Calculated properties

Compound & Space group & Functional & Result \\
\hline
Na4CdH6 & Cc & r2SCAN & electrons per atom (filled shells, Cd 4d) 9.9; band centre from the valence band top (filled shells, Cd 4d) -7.08 eV; electrons per atom (filled shells, H 1s) 1.6; band centre from the valence band top (filled shells, H 1s) -1.09 eV \\
PtC4N2H16Cl6 & Immm & r2SCAN+rVV10 & electron mass (along a) 0.83 m_e; electron mass (along b) 9.5 m_e; electron mass (along c) 12 m_e \\
Nb$_{2}$O$_{2}$F$_{3}$ & C2/c & r2SCAN & energy of formation -3.0 eV/atom \\
Cd2Ru(CN)6 & P-31m & r2SCAN & field gradient Vzz (Cd) 1.00 ×10²¹ V/m²; field gradient's asymmetry (Cd) 0.00; field gradient Vzz (Ru) -2.51 ×10²¹ V/m²; field gradient's asymmetry (Ru) 0.00; quadrupole coupling size (Ru) 28.0 MHz; highest NQR line (Ru) 8.39 MHz \\
Sr$_{2}$Pd$_{3}$AgIn$_{4}$ & P$\bar{4}$m2 & r2SCAN & states at the Fermi level 0.49 per eV per atom \\
Cs$_{2}$K$_{2}$HgSb$_{2}$ & R$\bar{3}$m & r2SCAN+rVV10 & electron density of states mass 0.30 m_e; effective density of conduction states at 300 K 4.2e+18 per cm³; distance to the next conduction band 1.13 eV; hole mass 1.5 m_e; hole density of states mass 3.7 m_e; effective density of valence states at 300 K 1.8e+20 per cm³ \\
TlWH$_{2}$Cl$_{8}$ & P$\bar{1}$ & r2SCAN+U+rVV10 & effective density of valence states at 300 K 8.9e+19 per cm³; distance to the next valence band of its spin 0.89 eV; distance to the valence top of the other spin 0.97 eV \\
Mg$_{2}$CuZn$_{3}$ & R$\bar{3}$m & r2SCAN & shear modulus 57.9 GPa; Young's modulus 141 GPa; Poisson ratio 0.22; density 5.55 g/cm³; hydrostatic bulk modulus 84.9 GPa; universal anisotropy index 0.22 \\
Ba$_{2}$SrY$_{2}$Cu$_{2}$PtO$_{10}$ & C2/m & r2SCAN+U & Neel temperature 4.9 K; mean field temperature 10 K; Curie Weiss temperature -11 K; magnon bandwidth 5.9 meV; fastest magnon speed 3.4 km/s \\
NaCuPtO$_{4}$ & Imma & r2SCAN & cohesive energy with spin-orbit coupling 4.03 eV/atom \\
ZnNpBr6 & P-31m & r2SCAN+rVV10 shifted to the HSE06 gap & onset of direct absorption at 1 per μm 3.15 eV; calculated onset above band gap 0.34 eV; onset of direct absorption at 10 per μm 3.86 eV; direct absorption at 589 nm 0.00 per μm; efficiency of an ideal solar cell 0.5 μm thick by direct absorption 2.6 % \\
CrPa$_{4}$O$_{10}$ & P$\bar{1}$ & r2SCAN & net moment 0.1 μB/atom \\
MnAu$_{5}$Ga & Cmcm & r2SCAN & net moment 0.0 μB/atom \\
K$_{2}$Pd$_{3}$Se$_{4}$ & Fddd & r2SCAN & r2SCAN gap without the coupling 0.92 eV \\
Tl$_{3}$Cr$_{2}$PuTe$_{6}$ & C2/m & r2SCAN+rVV10 & magnetisation 0.35 T; spin polarisation at Fermi level 82 % \\
C12H14O4Zn & Cc & r2SCAN + SOC & valence spin splitting 0.00 meV; conduction spin splitting 0.00 meV \\